Simulation summary

According to DD-PBE0 on HSE06 geometries, the F_N-Mn_Ga associate in gallium(III) nitride (GaN) (charge -1, spin 5/2, about C1 symmetry, nucleus: Ga with 3 N at 2.00 to 2.06 Å, 3.08 Å from the atom with the most spin) has a quadrupole coupling eQVzz/h of ⁶⁹Ga of -23.4 MHz and a net spin on the atom (in its Voronoi cell) of 0.007 electrons.